First-principles data

Task: estimate the LAK on r2SCAN geometries result for an O atom (bonded to 1 In and 2 Ga; 3.82 Å from the defect) at interstitial H (charge -1; as H on metal; nearest metals In at 1.9 Å, In at 2.0 Å, In at 3.6 Å, In at 3.7 Å and In at 3.7 Å) in amorphous InGaZnO4 of low density (5.53 g/cm³) (remark: such values missed their lab check; a learned potential made the glass; usually not the lowest form at this charge).
Answer: oxygen-17 quadrupolar coupling C_Q 4.97 MHz